Calculated properties

DFT-r2SCAN predicts that Se₃Sn₅Te₂ [C2/m, #12] has a formation energy of -0.34 eV atom⁻¹. DFT-PBEsol gives LiLuSTe [R3̄m, #166] an ε_s of 13.7. DFT-PBEsol gives Ge₉Si₇ [P3m1, #156] an atomic volume of 21.4 Å³/atom. DFT-PBEsol predicts that LaPtP [I41md] has a compression modulus of 131 GPa.